DFT results

Task: estimate the rev-vdW-DF2 result for cyclo[CH(SiH2)CHCHCHCH] adsorbed on Si/Ti-terminated C54-TiSi2(131) (axes a < b < c) (remark: an adsorbate has partly split; some starts fell apart, so it may be short-lived).
Answer: Si-C bond length within the adsorbate 2.34 Å and longest C-C bond length within the adsorbate 1.52 Å

Q: What does rev-vdW-DF2 give for a Si(CH3)(N(C(CH3)(NCH3))(CH3)) surface species on the Ru (0001) facet?
A: The Si-C bond length within the adsorbate is 1.89 Å.